formula & space group & system & method & remark & result \\
\hline
IGZO & P2/m & N–Sn complex (NO–SnGa), long-range-ordered alloy & r²SCAN & - & binding energy (positive if they attract) (N_O(0) + Sn_Ga(+1) → N_O–Sn_Ga(+1)) 0.01 eV; binding energy (positive if they attract) (N_O(-1) + Sn_Ga(+1) → N_O–Sn_Ga(0)) 0.79 eV \\
alpha-aluminium oxide & R-3c & N–Cu complex (N_O–Cu_i) & PBE0 & the host may rearrange around N_O–Cu_i(-2); the host may rearrange around Cu_i(-1) & binding energy (positive if they attract) (N_O(-1) + Cu_i(-1) → N_O–Cu_i(-2)) 0.28 eV \\
wurtzite AlN & P63mc & Ca on Al's site next to a vacancy of Al & HSE06 & the host may rearrange around Ca_Al–v_Al(0); Ca_Al–v_Al can rearrange into a lower defect; v_Al can rearrange into a lower defect & binding energy (positive if they attract) (between neutral defects) 1.47 eV \\
HfSiO4 & I41/amd & Si on Hf's site next to a vacancy of Hf & HSE06 & - & binding energy (positive if they attract) (between neutral defects) 2.00 eV \\
cubic diamond (carbon) & - & As–Sn complex (AsC–SnC) & r²SCAN & As_C–Sn_C(0) may not be converged & binding energy (positive if they attract) (As_C(0) + Sn_C(0) → As_C–Sn_C(0)) -2.48 eV \\
o-hafnium dioxide & Pca21 & Mg–vacancy complex (MgHf–VO) & HSE06 & the host may rearrange around Mg_Hf–v_O(+2); the host may rearrange around Mg_Hf(0) & binding energy (positive if they attract) (Mg_Hf(0) + v_O(+2) → Mg_Hf–v_O(+2)) 1.59 eV \\
bixbyite indium sesquioxide & Ia-3 & Ge–Ti complex (GeIn–TiIn) & PBE0 & - & binding energy (positive if they attract) (Ge_In(+1) + Ti_In(+1) → Ge_In–Ti_In(+2)) -0.32 eV \\
4H-silicon carbide & P63mc & B–P complex (BC–PC) & HSE06 & - & binding energy (positive if they attract) (B_C(0) + P_C(+1) → B_C–P_C(+1)) 0.31 eV; binding energy (positive if they attract) (B_C(-1) + P_C(+1) → B_C–P_C(0)) 0.49 eV \\
magnesia & - & B–B complex (BMg–BMg) & HSE06 & - & binding energy (positive if they attract) (B_Mg(+1) + B_Mg(+1) → B_Mg–B_Mg(+2)) 0.73 eV; binding energy (positive if they attract) (B_Mg(0) + B_Mg(0) → B_Mg–B_Mg(0)) 4.67 eV; binding energy (positive if they attract) (B_Mg(-1) + B_Mg(0) → B_Mg–B_Mg(-1)) 4.59 eV \\
cubic Y2O3 & Ia-3 & N on O's site next to a vacancy of O & HSE06 & N_O–v_O(+5) may not be converged & binding energy (positive if they attract) (N_O(+3) + v_O(+2) → N_O–v_O(+5)) -1.26 eV \\
germanium & - & Bi–C complex (BiGe–CGe) & r²SCAN & - & binding energy (positive if they attract) (Bi_Ge(+1) + C_Ge(0) → Bi_Ge–C_Ge(+1)) 0.10 eV \\
CuAu-I ordered InGaAs2 & P-4m2 & Be on Ga's site next to a vacancy of In, an ordered alloy & HSE06 & Be_Ga–v_In can rearrange into a lower defect; v_In can rearrange into a lower defect & binding energy (positive if they attract) (Fermi level at the conduction band's bottom) -0.36 eV \\